DFT results

[r2SCAN+rVV10] clean AlN(10-10), neutral Sb atom on N's site, 1.23 nm² cell (remark: this method missed its lab check; includes a rearrangement of the surface): surface segregation energy from the 6th atomic layer, negative if favorable = -6.98 eV, 6th-to-2nd-layer segregation energy, negative when segregation is favoured = -4.86 eV, subsurface segregation energy from layer 6 to layer 3, negative if favored = -0.88 eV, energy change on moving the atom from the sixth to the fourth layer = -0.28 eV
[r2SCAN+rVV10] clean (110) surface of GaSb, neutral Be atom on Ga's site, surface supercell of 1.58 nm² (remark: this method missed its lab check): surface segregation energy from the 6th atomic layer, negative if favorable = 0.28 eV, 6th-to-2nd-layer segregation energy, negative when segregation is favoured = 0.13 eV, subsurface segregation energy from layer 6 to layer 3, negative if favored = 0.01 eV, energy change on moving the atom from the sixth to the fourth layer = -0.01 eV
[rev-vdW-DF2//r2SCAN+rVV10] clean (10-10) surface of InN, neutral Ca atom on In's site, surface supercell of 1.61 nm² (remark: r2SCAN+rVV10 missed its lab check; may include the trapping of the dopant's carrier): surface segregation energy from the 6th atomic layer, negative if favorable = -1.24 eV, 6th-to-2nd-layer segregation energy, negative when segregation is favoured = -0.03 eV, subsurface segregation energy from layer 6 to layer 3, negative if favored = -0.17 eV, energy change on moving the atom from the sixth to the fourth layer = -0.01 eV
[ωB97M-V//r2SCAN+rVV10] clean (110) surface of AlSb, neutral In atom on Al's site, surface supercell of 1.61 nm² (remark: r2SCAN+rVV10 missed its lab check): surface segregation energy from the 6th atomic layer, negative if favorable = -0.26 eV, 6th-to-2nd-layer segregation energy, negative when segregation is favoured = -0.02 eV, subsurface segregation energy from layer 6 to layer 3, negative if favored = -0.02 eV, energy change on moving the atom from the sixth to the fourth layer = 0.00 eV